{"formula": "two-atom system of uncharged He and Ir in free space", "case": "spin-polarized (unrestricted), lowest state found", "xc": "scalar-relativistic r2SCAN", "S² expectation value at an internuclear distance of 0.8 Å": 0.75, "S² expectation value at an internuclear distance of 0.9 Å": 0.75, "S² expectation value at an internuclear distance of 1 Å": 0.76, "S² expectation value at an internuclear distance of 1.1 Å": 0.76, "S² expectation value at an internuclear distance of 1.2 Å": 0.76, "S² expectation value at an internuclear distance of 1.3 Å": 0.77}
{"formula": "two-atom system of uncharged Fe and Sn in free space", "case": "spin-polarized (unrestricted), lowest state found", "xc": "scalar-relativistic r2SCAN", "S² expectation value at an internuclear distance of 0.7 Å": 2.02, "S² expectation value at an internuclear distance of 0.8 Å": 2.03, "S² expectation value at an internuclear distance of 0.9 Å": 2.03, "S² expectation value at an internuclear distance of 1 Å": 6.01, "S² expectation value at an internuclear distance of 1.1 Å": 2.03, "S² expectation value at an internuclear distance of 1.2 Å": 0.19}
{"formula": "an isolated pair of neutral K and Cu atoms", "case": "lowest electronic state found, spin-unrestricted", "xc": "scalar-relativistic r2SCAN", "S² expectation value at an internuclear distance of 1.8 Å": 0.00, "S² expectation value at an internuclear distance of 2 Å": 0.00, "S² expectation value at an internuclear distance of 2.2 Å": 0.00}
{"formula": "two-atom system of uncharged Ti and Sb in free space", "case": "spin-polarized (unrestricted), lowest state found", "xc": "scalar-relativistic r2SCAN", "S² expectation value at an internuclear distance of 0.6 Å": 0.76, "S² expectation value at an internuclear distance of 0.7 Å": 0.76, "S² expectation value at an internuclear distance of 0.8 Å": 0.76, "S² expectation value at an internuclear distance of 0.9 Å": 0.77, "S² expectation value at an internuclear distance of 1 Å": 0.75, "S² expectation value at an internuclear distance of 1.1 Å": 0.76}
{"formula": "two-atom system of uncharged In and Pt in free space", "case": "spin-polarized (unrestricted), lowest state found", "xc": "scalar-relativistic r2SCAN", "S² expectation value at an internuclear distance of 0.4 Å": 0.76, "S² expectation value at an internuclear distance of 0.45 Å": 1.02, "S² expectation value at an internuclear distance of 0.5 Å": 1.76, "S² expectation value at an internuclear distance of 0.6 Å": 0.75, "S² expectation value at an internuclear distance of 0.7 Å": 0.76, "S² expectation value at an internuclear distance of 0.8 Å": 0.76}
{"formula": "two-atom system of uncharged Pd and I in free space", "case": "spin-polarized (unrestricted), lowest state found", "xc": "scalar-relativistic r2SCAN", "S² expectation value at an internuclear distance of 0.8 Å": 0.76, "S² expectation value at an internuclear distance of 0.9 Å": 0.75, "S² expectation value at an internuclear distance of 1 Å": 0.75, "S² expectation value at an internuclear distance of 1.1 Å": 0.75, "S² expectation value at an internuclear distance of 1.2 Å": 0.76, "S² expectation value at an internuclear distance of 1.3 Å": 0.76}
{"formula": "two-atom system of uncharged As and Tc in free space", "case": "spin-polarized (unrestricted), lowest state found", "xc": "scalar-relativistic r2SCAN", "S² expectation value at an internuclear distance of 0.7 Å": 0.00, "S² expectation value at an internuclear distance of 0.8 Å": 0.00, "S² expectation value at an internuclear distance of 0.9 Å": 0.00, "S² expectation value at an internuclear distance of 1 Å": 0.00, "S² expectation value at an internuclear distance of 1.1 Å": 0.00, "S² expectation value at an internuclear distance of 1.2 Å": 0.26}
{"formula": "homonuclear pair of neutral hafnium atoms in isolation", "case": "spin-polarized (unrestricted), lowest state found", "xc": "scalar-relativistic r2SCAN", "S² expectation value at an internuclear distance of 0.4 Å": 0.04, "S² expectation value at an internuclear distance of 0.45 Å": 1.02, "S² expectation value at an internuclear distance of 0.5 Å": 0.00, "S² expectation value at an internuclear distance of 0.6 Å": 0.95, "S² expectation value at an internuclear distance of 0.7 Å": 0.00, "S² expectation value at an internuclear distance of 0.8 Å": 2.01}
{"formula": "two-atom system of uncharged Li and Br in free space", "case": "spin-polarized (unrestricted), lowest state found", "xc": "scalar-relativistic r2SCAN", "S² expectation value at an internuclear distance of 1.4 Å": 0.00, "S² expectation value at an internuclear distance of 1.5 Å": 0.00, "S² expectation value at an internuclear distance of 1.6 Å": 0.00, "S² expectation value at an internuclear distance of 1.8 Å": 0.00}
{"formula": "two-atom system of uncharged Nb and Cs in free space", "case": "spin-polarized (unrestricted), lowest state found", "xc": "scalar-relativistic r2SCAN", "S² expectation value at an internuclear distance of 1.4 Å": 6.01, "S² expectation value at an internuclear distance of 1.5 Å": 6.01, "S² expectation value at an internuclear distance of 1.6 Å": 6.02, "S² expectation value at an internuclear distance of 1.8 Å": 6.03, "S² expectation value at an internuclear distance of 2 Å": 6.04, "S² expectation value at an internuclear distance of 2.2 Å": 12.01}
{"formula": "two-atom system of uncharged Li and Au in free space", "case": "spin-polarized (unrestricted), lowest state found", "xc": "scalar-relativistic r2SCAN", "S² expectation value at an internuclear distance of 0.4 Å": 0.00, "S² expectation value at an internuclear distance of 0.45 Å": 0.00, "S² expectation value at an internuclear distance of 0.5 Å": 0.00, "S² expectation value at an internuclear distance of 0.6 Å": 0.00, "S² expectation value at an internuclear distance of 0.7 Å": 0.00, "S² expectation value at an internuclear distance of 0.8 Å": 0.00}
{"formula": "two-atom system of uncharged Zn and Tc in free space", "case": "spin-polarized (unrestricted), lowest state found", "xc": "scalar-relativistic r2SCAN", "S² expectation value at an internuclear distance of 1.3 Å": 0.76, "S² expectation value at an internuclear distance of 1.4 Å": 0.76, "S² expectation value at an internuclear distance of 1.5 Å": 3.83, "S² expectation value at an internuclear distance of 1.6 Å": 3.83, "S² expectation value at an internuclear distance of 1.8 Å": 3.84, "S² expectation value at an internuclear distance of 2 Å": 3.86}
{"formula": "two-atom system of uncharged Se and Pd in free space", "case": "spin-polarized (unrestricted), lowest state found", "xc": "scalar-relativistic r2SCAN", "S² expectation value at an internuclear distance of 0.8 Å": 0.00, "S² expectation value at an internuclear distance of 0.9 Å": 0.00, "S² expectation value at an internuclear distance of 1 Å": 2.01, "S² expectation value at an internuclear distance of 1.1 Å": 2.01, "S² expectation value at an internuclear distance of 1.2 Å": 2.01, "S² expectation value at an internuclear distance of 1.3 Å": 2.01}
{"formula": "an isolated pair of neutral V and Hf atoms", "case": "lowest electronic state found, spin-unrestricted", "xc": "scalar-relativistic r2SCAN", "S² expectation value at an internuclear distance of 1.3 Å": 0.75, "S² expectation value at an internuclear distance of 1.4 Å": 0.75, "S² expectation value at an internuclear distance of 1.5 Å": 1.76, "S² expectation value at an internuclear distance of 1.6 Å": 3.76, "S² expectation value at an internuclear distance of 1.8 Å": 3.78, "S² expectation value at an internuclear distance of 2 Å": 3.95}
{"formula": "two-atom system of uncharged Mg and In in free space", "case": "spin-polarized (unrestricted), lowest state found", "xc": "scalar-relativistic r2SCAN", "S² expectation value at an internuclear distance of 1.8 Å": 3.76, "S² expectation value at an internuclear distance of 2 Å": 0.77, "S² expectation value at an internuclear distance of 2.2 Å": 0.77, "S² expectation value at an internuclear distance of 2.4 Å": 0.77, "S² expectation value at an internuclear distance of 2.6 Å": 0.76, "S² expectation value at an internuclear distance of 2.8 Å": 0.76}
{"formula": "two-atom system of uncharged Cr and Pb in free space", "case": "spin-polarized (unrestricted), lowest state found", "xc": "scalar-relativistic r2SCAN", "S² expectation value at an internuclear distance of 2.2 Å": 7.29, "S² expectation value at an internuclear distance of 2.4 Å": 6.91}
{"formula": "two-atom system of uncharged Be and Fe in free space", "case": "spin-polarized (unrestricted), lowest state found", "xc": "scalar-relativistic r2SCAN", "S² expectation value at an internuclear distance of 0.8 Å": 2.02, "S² expectation value at an internuclear distance of 0.9 Å": 2.04, "S² expectation value at an internuclear distance of 1 Å": 2.06, "S² expectation value at an internuclear distance of 1.1 Å": 2.07, "S² expectation value at an internuclear distance of 1.2 Å": 2.15, "S² expectation value at an internuclear distance of 1.3 Å": 2.26}
{"formula": "an isolated pair of neutral Li and Sb atoms", "case": "lowest electronic state found, spin-unrestricted", "xc": "scalar-relativistic r2SCAN", "S² expectation value at an internuclear distance of 1.4 Å": 0.00, "S² expectation value at an internuclear distance of 1.5 Å": 0.00, "S² expectation value at an internuclear distance of 1.6 Å": 2.01, "S² expectation value at an internuclear distance of 1.8 Å": 2.01, "S² expectation value at an internuclear distance of 2 Å": 2.01, "S² expectation value at an internuclear distance of 2.2 Å": 2.01}
{"formula": "two-atom system of uncharged Sn and La in free space", "case": "spin-polarized (unrestricted), lowest state found", "xc": "scalar-relativistic r2SCAN", "S² expectation value at an internuclear distance of 2.4 Å": 0.77, "S² expectation value at an internuclear distance of 2.6 Å": 0.79}
{"formula": "an isolated pair of neutral S and Ta atoms", "case": "lowest electronic state found, spin-unrestricted", "xc": "scalar-relativistic r2SCAN", "S² expectation value at an internuclear distance of 1.2 Å": 3.77, "S² expectation value at an internuclear distance of 1.3 Å": 1.39, "S² expectation value at an internuclear distance of 1.4 Å": 1.26, "S² expectation value at an internuclear distance of 1.5 Å": 1.21, "S² expectation value at an internuclear distance of 1.6 Å": 1.21, "S² expectation value at an internuclear distance of 1.8 Å": 1.27}
{"formula": "two-atom system of uncharged Li and Hg in free space", "case": "spin-polarized (unrestricted), lowest state found", "xc": "scalar-relativistic r2SCAN", "S² expectation value at an internuclear distance of 0.9 Å": 0.75, "S² expectation value at an internuclear distance of 1 Å": 0.76, "S² expectation value at an internuclear distance of 1.1 Å": 0.76, "S² expectation value at an internuclear distance of 1.2 Å": 0.76, "S² expectation value at an internuclear distance of 1.3 Å": 0.76, "S² expectation value at an internuclear distance of 1.4 Å": 0.76}
{"formula": "an isolated pair of neutral La and Ta atoms", "case": "lowest electronic state found, spin-unrestricted", "xc": "scalar-relativistic r2SCAN", "S² expectation value at an internuclear distance of 0.9 Å": 0.00, "S² expectation value at an internuclear distance of 1 Å": 0.00, "S² expectation value at an internuclear distance of 1.1 Å": 0.00, "S² expectation value at an internuclear distance of 1.2 Å": 2.01, "S² expectation value at an internuclear distance of 1.3 Å": 2.01, "S² expectation value at an internuclear distance of 1.4 Å": 2.01}
{"formula": "two-atom system of uncharged H and La in free space", "case": "spin-polarized (unrestricted), lowest state found", "xc": "scalar-relativistic r2SCAN", "S² expectation value at an internuclear distance of 0.05 Å": 2.59, "S² expectation value at an internuclear distance of 0.07 Å": 2.56, "S² expectation value at an internuclear distance of 0.1 Å": 2.45, "S² expectation value at an internuclear distance of 0.125 Å": 2.44, "S² expectation value at an internuclear distance of 0.15 Å": 0.00, "S² expectation value at an internuclear distance of 0.2 Å": 0.00}
{"formula": "two-atom system of uncharged He and Br in free space", "case": "spin-polarized (unrestricted), lowest state found", "xc": "scalar-relativistic r2SCAN", "S² expectation value at an internuclear distance of 0.7 Å": 0.75, "S² expectation value at an internuclear distance of 0.8 Å": 0.75, "S² expectation value at an internuclear distance of 0.9 Å": 0.75, "S² expectation value at an internuclear distance of 1 Å": 0.75, "S² expectation value at an internuclear distance of 1.1 Å": 0.75, "S² expectation value at an internuclear distance of 1.2 Å": 0.75}
{"formula": "two-atom system of uncharged Mn and Au in free space", "case": "spin-polarized (unrestricted), lowest state found", "xc": "scalar-relativistic r2SCAN", "S² expectation value at an internuclear distance of 0.7 Å": 2.05, "S² expectation value at an internuclear distance of 0.8 Å": 2.04, "S² expectation value at an internuclear distance of 0.9 Å": 2.04, "S² expectation value at an internuclear distance of 1 Å": 2.03, "S² expectation value at an internuclear distance of 1.1 Å": 2.03, "S² expectation value at an internuclear distance of 1.2 Å": 2.01}
{"formula": "two-atom system of uncharged B and Ni in free space", "case": "spin-polarized (unrestricted), lowest state found", "xc": "scalar-relativistic r2SCAN", "S² expectation value at an internuclear distance of 1.4 Å": 0.77}
{"formula": "two-atom system of uncharged Al and Tl in free space", "case": "spin-polarized (unrestricted), lowest state found", "xc": "scalar-relativistic r2SCAN", "S² expectation value at an internuclear distance of 0.6 Å": 0.00, "S² expectation value at an internuclear distance of 0.7 Å": 0.00, "S² expectation value at an internuclear distance of 0.8 Å": 0.54, "S² expectation value at an internuclear distance of 0.9 Å": 2.01, "S² expectation value at an internuclear distance of 1 Å": 2.01, "S² expectation value at an internuclear distance of 1.1 Å": 2.02}
{"formula": "two-atom system of uncharged Nb and Pd in free space", "case": "spin-polarized (unrestricted), lowest state found", "xc": "scalar-relativistic r2SCAN", "S² expectation value at an internuclear distance of 2.2 Å": 3.83}
{"formula": "two-atom system of uncharged C and Ca in free space", "case": "spin-polarized (unrestricted), lowest state found", "xc": "scalar-relativistic r2SCAN", "S² expectation value at an internuclear distance of 0.35 Å": 0.00, "S² expectation value at an internuclear distance of 0.4 Å": 0.00, "S² expectation value at an internuclear distance of 0.45 Å": 0.00, "S² expectation value at an internuclear distance of 0.5 Å": 0.00, "S² expectation value at an internuclear distance of 0.6 Å": 0.00, "S² expectation value at an internuclear distance of 0.7 Å": 0.00}
{"formula": "two-atom system of uncharged Zn and Te in free space", "case": "spin-polarized (unrestricted), lowest state found", "xc": "scalar-relativistic r2SCAN", "S² expectation value at an internuclear distance of 2.2 Å": 0.00, "S² expectation value at an internuclear distance of 2.4 Å": 0.00}
{"formula": "two-atom system of uncharged Y and Sn in free space", "case": "spin-polarized (unrestricted), lowest state found", "xc": "scalar-relativistic r2SCAN", "S² expectation value at an internuclear distance of 2.2 Å": 0.79, "S² expectation value at an internuclear distance of 2.4 Å": 1.22, "S² expectation value at an internuclear distance of 2.6 Å": 1.18}
{"formula": "an isolated pair of neutral Ge and Ir atoms", "case": "lowest electronic state found, spin-unrestricted", "xc": "scalar-relativistic r2SCAN", "S² expectation value at an internuclear distance of 1.4 Å": 0.76, "S² expectation value at an internuclear distance of 1.5 Å": 0.76, "S² expectation value at an internuclear distance of 1.6 Å": 0.76, "S² expectation value at an internuclear distance of 1.8 Å": 0.76, "S² expectation value at an internuclear distance of 2 Å": 0.78}